Computed values

Q: What does r2SCAN meta-GGA give for CoCuIrNi (P3m1, No. 156)?
A: The net magnetic moment is 0.80 μB/atom.

Task: estimate the SOGGA result for Ir4Mn3 (I4/mmm, No. 139).
Answer: net magnetic moment 0.10 μB/atom

Q: What does DFT (PBEsol) give for Co4AgNiAl2 (Cmmm)?
A: The net magnetic moment is 0.60 μB/atom.

Q: What does r2SCAN-L give for Cl2CrF4La (I4/mmm, No. 139) (moments aligned ferromagnetically)?
A: The net magnetic moment is 0.38 μB/atom.

Task: estimate the MVS result for CrIr5Sc6 (Immm, No. 71) (under an applied pressure of 6 GPa).
Answer: net magnetic moment 0.27 μB/atom

Q: What does mBEEF give for AsPaSe (P4/nmm, No. 129) (remark: doubtful)?
A: The net magnetic moment is 0.39 μB/atom.

Task: estimate the optB88-vdW result for inverse Heusler Mn2CoSi (F-43m).
Answer: net magnetic moment 0.75 μB/atom

Task: estimate the HSE06 hybrid DFT result for CaCl4Mn (P2/m, No. 10).
Answer: net magnetic moment 0.83 μB/atom